Calculated properties

Task: estimate the r2SCAN+rVV10 result for the band of the symmetric C-H stretch of CH3 bonded to C (one mode per cell) at the reacting site before the step O-Ru(EtCp)* + N2H4 → O-Ru(NHNH2)* + EtCpH (earlier: Ru(EtCp)(dmpd) binds at O-H and loses dmpd as Hdmpd; dmpd = 2,4-dimethylpentadienyl) on α-cristobalite SiO2(101) surface with 4.9 single silanol groups per nm² (1.6 nm² surface cell).
Answer: ⟨d⟩ of the stretching bonds 1.093 Å and Cartesian IFC between the bonded atoms in the bond direction 29.8 eV/Å²

Q: What does rev-vdW-DF2 give for the band of the S-C stretch of CH2 bonded to C and S (one mode per cell) at the reacting site after the step EtSH → SEt* + H* (EtSH dissociates at a bond to H) on bare W(110) surface (1.1 nm² surface cell) (remark: the product may have lower forms)?
A: The ⟨d⟩ of the stretching bonds is 1.865 Å.

Q: What does r2SCAN+rVV10 give for the band of the antisymmetric Hf-O stretch of O bonded to Hf and three La (mixed with the antisymmetric La-O stretch of O bonded to Hf and three La; one mode per cell) at the reacting site after the step O-H* + O-HfCl3* → (O)2HfCl2* + HCl (earlier: HfCl4 binds at O-H and loses Cl as HCl) on hydroxylated hexagonal La2O3(0001) surface with 10.0 OH/nm² (1.2 nm² surface cell) (remark: one of several forms of this termination; the product may have lower forms)?
A: The ⟨d⟩ of the stretching bonds is 2.022 Å and the Cartesian IFC between the bonded atoms in the bond direction is 9.9 eV/Å².

Task: estimate the GGA-PBEsol result for the band of the symmetric C-H stretch of CH3 bonded to Ru (one mode per cell) at the reacting site after the step InMe3 → InMe2* + Me* on Ru(0001) with 0.25 ML of O in hcp hollows, (2×2) (1.0 nm² surface cell) (remark: another conformer than in r2SCAN+rVV10; the product may have lower forms).
Answer: ⟨d⟩ of the stretching bonds 1.111 Å

Q: What does GGA-PBEsol give for the band of the symmetric N-H stretch of NH2 bonded to Si (the lower in wavenumber of 2 such; one mode per cell) at the reacting site after the step N-H* + SiMe3(NMe2) → N-SiMe3* + HNMe2 on amorphous Si3N4 at surface coverages of 4.3 nm⁻² for NH2 and 4.3 nm⁻² for NH (1.2 nm² surface cell) (remark: one small patch, and a learned potential made the glass; the product may have lower forms)?
A: The ⟨d⟩ of the stretching bonds is 1.026 Å.

Q: What does rev-vdW-DF2 give for the band of the symmetric W-F stretch of F bonded to W (one mode per cell) at the reacting site after the step O-H* + WF6 → O-WF5* + HF on hydroxylated monoclinic HfO2(-111), with 2.3 terminal OH and 2.3 bridging OH per nm² (1.3 nm² cell) (remark: other bonds also changed, which the equation doesn't show; the product may have lower forms)?
A: The ⟨d⟩ of the stretching bonds is 1.861 Å.

Q: What does GGA-PBEsol give for the band of the antisymmetric Si-H stretch of SiH3 bonded to Si (2 modes per cell) at the reacting site after the step SiH3CH3(g) → SiH3* + CH3* (at the two atoms of one dimer (bare Si and bare Si)) on Si(001)-(2×1):H surface (termination intact outside the sites involved) (2.4 nm² surface cell) (remark: the product may have lower forms)?
A: The ⟨d⟩ of the stretching bonds is 1.501 Å.

Task: estimate the GGA-PBEsol result for the band of the Al-O stretch of OH bonded to Al and Hf (one mode per cell) at the reacting site after the step O-H* + HfCl4 → O-HfCl3* + HCl on AlN(10-10) with all Al on-top sites singly occupied by OH and all N on-top sites by H (0.9 nm² surface cell) (remark: the product may have lower forms).
Answer: ⟨d⟩ of the stretching bonds 1.781 Å

Task: estimate the rev-vdW-DF2 result for the band of the Si-Cl stretch of Cl bonded to Ir and Si (mixed with the symmetric Ir-Si stretch of SiH bonded to Cl and two Ir; the higher in wavenumber of 2 such; one mode per cell) at the reacting site before the step SiH2Cl* → SiH2* + Cl* (earlier: SiH2Cl2 dissociates at its bond to Cl) on bare Ir(111) surface (1.0 nm² surface cell) (remark: one H had left the Si atom beforehand, which the equation doesn't show).
Answer: ⟨d⟩ of the stretching bonds 2.148 Å

Q: What does r2SCAN+rVV10 give for the band of the Ni-O stretch of O bonded to Mo and Ni (2 modes per cell) at the reacting site after the step MoO2Cl2 → MoO2Cl* + Cl* on bare Ni(111) surface (0.8 nm² surface cell) (remark: the product may have lower forms)?
A: The ⟨d⟩ of the stretching bonds is 1.973 Å and the Cartesian IFC between the bonded atoms in the bond direction is 3.9 eV/Å².

Q: What does rev-vdW-DF2 give for the band of the Al-O stretch of OH bonded to Al and In (one mode per cell) at the reacting site before the step O-AlCl2* + H2O → O-AlCl(OH)* + HCl (earlier: AlCl3 monomer binds at O-H and loses Cl as HCl) on a-InGaZnO4 terminated by OH at an areal density of 6.9 nm⁻² (1.2 nm² surface cell) (remark: one small patch, and a learned potential made the glass)?
A: The ⟨d⟩ of the stretching bonds is 1.801 Å.

Task: estimate the GGA-PBEsol result for the band of the As-Si stretch of Si bonded to As and three C (one mode per cell) at the reacting site after the step SiMe3(NMe2) → SiMe3* + NMe2* on pristine GaAs(110) (1.4 nm² surface cell) (remark: the product may have lower forms).
Answer: ⟨d⟩ of the stretching bonds 2.391 Å

Task: estimate the r2SCAN+rVV10 result for the band of the Al-Cl stretch of Cl bonded to Al and Mo (2 modes per cell) at the reacting site after the step MoCl5 → MoCl4* + Cl* on bare Al(111) surface (1.1 nm² surface cell) (remark: the product may have lower forms).
Answer: ⟨d⟩ of the stretching bonds 2.310 Å, Cartesian IFC between the bonded atoms in the bond direction 4.7 eV/Å² and contrib. of named motion to band 60 %